First-principles data

NiCu3Ru5 (Imm2) was studied in WC (remark: doubtful: it includes the strain energy of another functional's geometry), where its energy of mixing from NiCu8 and NiRu8 in the I4/mmm structure equals 129.4 meV/atom.